{"formula": "MnP-type molybdenum monoarsenide", "xc": "r2SCAN meta-GGA", "remark": "the crystal is unstable", "energy released in the reaction with solid sulfur [eV per S atom]": 1.42}
{"formula": "FeCo5Ga2", "sg": "P4/mmm", "xc": "r2SCAN meta-GGA", "energy released in the reaction with solid sulfur [eV per S atom]": 1.15, "first-step mass gain due to S uptake [%]": 6.5}
{"formula": "L12 Fe3Ga", "xc": "r2SCAN meta-GGA", "energy released in the reaction with solid sulfur [eV per S atom]": 1.099, "first-step mass gain due to S uptake [%]": 5.4}
{"formula": "LaCu4Ga", "sg": "Cmmm", "xc": "r2SCAN meta-GGA", "remark": "the crystal is unstable", "energy released in the reaction with solid sulfur [eV per S atom]": 4.32}
{"formula": "Co2N (dicobalt nitride)", "sg": "Pnnm", "xc": "r2SCAN meta-GGA", "remark": "the crystal is unstable", "energy released in the reaction with solid sulfur [eV per S atom]": 1.31}